DFT results

ScIrH (P4/mmm, tetragonal)
functional: a learned potential, on a structure that the potential relaxed and DFT didn't
MLIP-relaxed volume (no DFT relaxation): 11.74 A^3/atom
MLIP formation energy (MLIP-relaxed structure, no DFT relaxation): -0.733 eV/atom
MLIP energy above competing phases (MLIP-relaxed structure, no DFT relaxation): 75 meV per atom

rhombohedral ZnIn2S4
functional: r2SCAN
conduction-band density of states effective mass: 0.17 mₑ
minimum directional electron effective mass: 0.16 mₑ
m*e along the heaviest axis: 0.19 mₑ
energy separation to the next conduction band at the CBM: 1.55 eV
hole density-of-states effective mass (r2SCAN): 2.43 mₑ
mh* along the lightest direction: 0.56 mₑ

PbHf2O5 (Amm2, orthorhombic)
functional: HSE06
computed lowest direct bandgap: 4.23 eV
density ρ: 9.44 g/cm3
ΔE vs. competing phases: 70 meV per atom

Ba2CaNb3O9 (P-3m1)
functional: r²SCAN, for the best-conducting or the mean polarisation
lowest plasmon energy (best-conducting or mean polarization): 2.10 eV

TlTiSbO6 (P312)
functional: r²SCAN, of the electrons alone, at long wavelengths
refractive index n: 2.340
Δn: 0.143

HgSi2O4 (F-43m, cubic)
functional: r2SCAN
density ρ: 5.07 g/cm3
ΔE vs. competing phases: 167 meV per atom
cohesive energy: 5.45 eV/atom

Dion–Jacobson RbCa2Ta3O10
functional: HSE06
computed lowest direct bandgap: 4.16 eV
density ρ: 6.24 g/cm3
ΔE vs. competing phases: 35 meV per atom

RbLiCl2 (Cmcm, orthorhombic)
functional: r2SCAN
optical permittivity ε_opt: 2.42

KCuAl2Te4 (Ama2, orthorhombic)
functional: r²SCAN+rVV10
formation energy from the elements: -0.62 eV/atom

monoclinic InNbO4
functional: r2SCAN
total magnetic moment per atom: 0.00 μ_B/atom

NaBiTe2 (R-3m, rhombohedral), temperature: 300, carriers: holes, doping: 19
functional: strained cells' stresses (r²SCAN+rVV10)
longitudinal modulus used as AMSET input: 58 GPa

Na4BaP2 (R-3m, rhombohedral)
functional: G0W0 from r²SCAN (with r²SCAN's spin-orbit coupling added)
computed lowest direct G₀W₀ quasiparticle gap including SOC: 1.97 eV
computed minimum direct gap minus fundamental gap from G0W0 with spin-orbit coupling: 0.00 eV

Na2SrSnS4 (Fmm2, orthorhombic)
functional: a switching path (energies and Berry phases in r²SCAN+rVV10)
ideal switching field: 27.7 MV/cm

SbAsP2 (Cm)
functional: r²SCAN+rVV10 with independent particles and HSE06's gap, where absorption reaches 1 per μm
threshold energy hν for an absorption coefficient of 1 per micron: 0.60 eV

TiFe6Si (P4/mmm)
functional: r2SCAN
volume: 11.9 A^3/atom

YNiN (P42/mmc, tetragonal)
functional: r2SCAN
density ρ: 6.25 g/cm3
ΔE vs. competing phases: 236 meV per atom
cohesive energy: 5.59 eV/atom
DOS at EF: 0.32 per eV per atom

La3PbH (Pm-3m)
functional: r2SCAN
volume: 26.9 A^3/atom

cubic Rb2KInF6
functional: HSE06
total magnetic moment per atom: 0.00 μ_B/atom

Mo2CH (I41/amd, tetragonal)
functional: PBEsol with the coupling to phonons
γ: 7.61 mJ/(mol K²)

rhombohedral perovskite HgTiO3 (R3c, rhombohedral)
functional: r2SCAN
optical permittivity ε_opt: 7.00
wavenumber of the lowest optical phonon at the Γ point: 65 cm-1
highest zone-centre vibrational frequency including the LO shift: 768 cm-1
average frequency ω_avg of the polar lattice vibrations: 142 cm-1

Tl2IF (R-3m, rhombohedral)
functional: r²SCAN+rVV10
volume: 29.3 A^3/atom

Sr4Ni4Ge (P3m1)
functional: r2SCAN
formation energy from the elements: -0.20 eV/atom

SrHfS3 (Pnma, orthorhombic), start: r²SCAN
functional: GW (G0W0 from r²SCAN)
computed band gap: 1.84 eV

Bi2CdTe4 (R-3m, rhombohedral)
functional: r²SCAN+rVV10
lowest optical phonon frequency: 28 cm-1
highest zone-centre vibrational frequency including the LO shift: 146 cm-1

TiNbS4 (Pmma, orthorhombic)
functional: r2SCAN
visible light transmittance of a film 200 nm thick: 2 %
555 nm reflectivity: 29 %
−ε′/ε″ (555 nm): 0.00
polarization-dependent reflectance difference (555 nm): 16 points

elpasolite K2LiAlH6
functional: r²SCAN+rVV10
density ρ: 1.69 g/cm3
ΔE vs. competing phases: -23 meV per atom
cohesive energy: 2.50 eV/atom
lab value: K2LiAlH6 (R-3m): density 1.571 g/cm³

LiScNi2Sb2 (P-4m2)
functional: r²SCAN+rVV10
volume: 17.9 A^3/atom

LaNbN2S (P4mm)
functional: PBE
volume: 18.2 A^3/atom

Ba2H2BrF (P3m1)
functional: r²SCAN+rVV10
total magnetic moment per atom: 0.00 μ_B/atom

WOBr2 (C2/m, monoclinic)
functional: r²SCAN+rVV10
density ρ: 6.96 g/cm3
cohesive energy: 4.72 eV/atom
DOS at EF: 0.28 per eV per atom
lab value: WOBr2 (phase not stated): density 6.13 g/cm³

BiI2ClO6 (P-1, triclinic)
functional: a learned potential, harmonic, on a structure that the potential relaxed and DFT didn't
minimum optical mode frequency at Γ from a machine-learning force field (MLFF, imaginary modes negative): 30 cm-1
MLIP highest zone-center phonon frequency without the non-analytical correction: 815 cm-1
lowest cell-doubling zone-boundary phonon frequency (MLIP, imaginary modes shown as negative): -22 cm-1
MLIP minimum phonon frequency ω_min (negative if imaginary, otherwise 0): -22 cm-1
highest phonon frequency from a machine-learned interatomic potential: 832 cm-1

LaIrAsO (P4/nmm, tetragonal)
functional: r2SCAN
density ρ: 9.65 g/cm3
ΔE vs. competing phases: -72 meV per atom
cohesive energy: 6.24 eV/atom
DOS at EF: 0.28 per eV per atom